First-principles data

When the point defect Cl_{I} in CaCsI3 (R-3c) (1 out of 18) is calculated with HSE06, the average distance from the dopant site to its 2 nearest neighbors is 2.710 Å.
We ran PBEsol on the point defect I_{Se} (next to 1 As and 1 Se) in As2Se5 (Fdd2) (1 out of 20) and found that its average distance from the dopant site to its 2 nearest neighbors is 2.981 Å and its volume change per atom is -0.494 %.
We ran HSE06 on the point defect H_{O} (site 1 of 3) in thortveitite-type Ca2As2O7 (C2/m) (1 out of 21) (remark: doubtful: the cell's symmetry or starting geometry may have kept it from a lower structure) and found that its average distance from the dopant site to its 2 nearest neighbors is 1.750 Å.
We ran r2SCAN on the point defect P_{O} in cubic perovskite FeSrO3 (1 out of 24) and found that its average distance from the dopant site to its 2 nearest neighbors is 1.581 Å and its volume change per atom is 9.458 %.
When the point defect Se_{O} (site 2 of 3) in Te4O9 (R-3) (1 out of 18) is calculated with r2SCAN+D3(BJ) (remark: doubtful: a label or description may not fit the structure that was computed), the average distance from the dopant site to its 2 nearest neighbors is 2.517 Å.
We ran r2SCAN on P substituting for O in Ba2SnTiO6 (Fm-3m) (16.7% P) and found that its average distance from the dopant site to its 2 nearest neighbors is 2.428 Å and its volume change per atom is 13.42 %.
We ran r2SCAN on the point defect F_{O} in BiZn2SbO6 (R-3) (1 out of 18) (remark: doubtful: a control may not isolate what it is meant to, or may not be quite as described) and found that its average distance from the dopant site to its 2 nearest neighbors is 2.245 Å.
We ran r2SCAN+rVV10 on Sb substituting for Hg in HgO (P3221) (1 in 12) (remark: doubtful) and found that its average distance from the dopant site to its 2 nearest neighbors is 2.059 Å and its volume change per atom is -1.906 %.
We ran r2SCAN on the point defect Ca_{Ag} in Ag3NO3Se (R3c) (1 out of 12) and found that its average distance from the dopant site to its 2 nearest neighbors is 2.331 Å and its volume change per atom is 0.982 %.
When Cd substituting for Co (14-fold site) in Co4N (Pm-3m) (3.12% Cd) is calculated with PBEsol, the average distance from the dopant site to its 2 nearest neighbors is 2.113 Å and the volume change per atom is 2.236 %.
We ran HSE06 on the point defect Se_{N} (site 2 of 2) in β-NaFeO2-type MgSiN2 (x_Se = 3.12%) (remark: doubtful: the result may have an error that comes from the set-up or the analysis) and found that its average distance from the dopant site to its 2 nearest neighbors is 2.323 Å.
We ran r2SCAN on the point defect S_{O} in double perovskite ScBa2SbO6 (1 out of 24) and found that its average distance from the dopant site to its 2 nearest neighbors is 2.321 Å and its volume change per atom is 3.362 %.
We ran r2SCAN on the point defect As_{O} (6-fold site) in Ir2Ba4O9 (P-3m1) (1 out of 18) (remark: doubtful: a label or description may not fit the structure that was computed) and found that its average distance from the dopant site to its 2 nearest neighbors is 2.112 Å.
We ran r2SCAN on Br substituting for Cl in MgInCl3 (Pm-3m) (1 in 24) (remark: doubtful: the cell's symmetry or starting geometry may have kept it from a lower structure) and found that its average distance from the dopant site to its 2 nearest neighbors is 2.605 Å and its volume change per atom is 0.864 %.
When Se substituting for I (next to 2 I) in SbI3Cl8 (P-1) (16.7% Se) is calculated with r2SCAN+D3(BJ), the average distance from the dopant site to its 2 nearest neighbors is 2.483 Å and the volume change per atom is 0.630 %.
We ran HSE06 on the point defect H_{O} in α-cristobalite SiO2 (P4_12_12) (1 out of 32) and found that its average distance from the dopant site to its 2 nearest neighbors is 1.875 Å and its volume change per atom is 2.869 %.
When the point defect Co_{Hg} in HgTe (P3_221) (x_Co = 16.7%) is calculated with PBEsol, the average distance from the dopant site to its 2 nearest neighbors is 2.634 Å and the volume change per atom is -9.636 %.
When Ga substituting for Hg (site 1 of 3) in CrHg5O6 (C2/c) (1 in 10) is calculated with r2SCAN, the average distance from the dopant site to its 2 nearest neighbors is 1.937 Å and the volume change per atom is -2.222 %.
When the point defect Cd_{Au} (6-fold site) in AuScOSe (P2_1) (1 out of 8) is calculated with PBEsol (remark: doubtful: a label or description may not fit the structure that was computed), the average distance from the dopant site to its 2 nearest neighbors is 2.752 Å.
When the point defect Ga_{Hg} (site 1 of 2) in ZrHg3Se2Cl6 (P2_1/c) (x_Ga = 8.33%) is calculated with r2SCAN+D3(BJ) (remark: doubtful: a label or description may not fit the structure that was computed), the average distance from the dopant site to its 2 nearest neighbors is 2.538 Å.
When the point defect Ni_{Ag} (5-fold site) in Ag2HPO4 (P3_112) (1 out of 6) is calculated with r2SCAN, the average distance from the dopant site to its 2 nearest neighbors is 1.946 Å and the volume change per atom is -2.294 %.
When Pb substituting for Au in Ra2AuInO4 (P4/mmm) (1 in 4) is calculated with r2SCAN (remark: doubtful: the cell's symmetry or starting geometry may have kept it from a lower structure), the average distance from the dopant site to its 2 nearest neighbors is 2.254 Å.
We ran PBEsol on the point defect Cl_{S} (next to 2 As) in As2S5 (Fdd2) (1 out of 30) (remark: doubtful: the result may have an error that comes from the set-up or the analysis) and found that its average distance from the dopant site to its 2 nearest neighbors is 2.730 Å.
We ran r2SCAN+D3(BJ) on Cl substituting for Se (site 4 of 4) in Se2F (P1) (12.5% Cl) and found that its average distance from the dopant site to its 2 nearest neighbors is 2.777 Å and its volume change per atom is 1.532 %.
We ran r2SCAN on the point defect As_{Se} in RuBa2O2Se2 (C2/m) (x_As = 12.5%) (remark: doubtful: the cells may differ in a second way, such as a distortion that only some of them made, so their differences needn't come from the stated change) and found that its average distance from the dopant site to its 2 nearest neighbors is 2.432 Å.
We ran r2SCAN+D3(BJ) on the point defect Li_{S} (site 2 of 2) in S (P3_2) (1 out of 27) and found that its average distance from the dopant site to its 2 nearest neighbors is 2.510 Å and its volume change per atom is -1.108 %.
When the point defect S_{O} (site 2 of 4) in KB2TaO6 (Pmn2_1) (1 out of 24) is calculated with r2SCAN, the average distance from the dopant site to its 2 nearest neighbors is 2.463 Å and the volume change per atom is 2.717 %.
When the point defect Si_{C} in LiCO2 (P2_1/c) (x_Si = 25%) is calculated with PBEsol, the average distance from the dopant site to its 2 nearest neighbors is 1.587 Å.
When N substituting for S in Ba3Cr2S6 (R-3c) (1 in 24) is calculated with r2SCAN (remark: not the ground state; doubtful: a label or description may not fit the structure that was computed), the average distance from the dopant site to its 2 nearest neighbors is 2.191 Å.
We ran HSE06 on the point defect F_{O} (site 2 of 2) in FeNaO2 (Pc) (1 out of 16) (remark: doubtful: the result may have an error that comes from the set-up or the analysis) and found that its average distance from the dopant site to its 2 nearest neighbors is 2.076 Å.
When a B-for-Cu substitution in Cu₂SrO₂ (I4₁/amd, No. 141) (25% B) is calculated with r2SCAN (remark: doubtful: the cell's symmetry or starting geometry may have kept it from a lower structure), the average distance from the dopant site to its 2 nearest neighbors is 1.261 Å and the volume change per atom is 2.864 %.
When the point defect Te_{Br} in RbBrF2 (P6_3/mmc) (1 out of 8) is calculated with r2SCAN (remark: doubtful: two programs disagree under PBEsol), the average distance from the dopant site to its 2 nearest neighbors is 2.112 Å.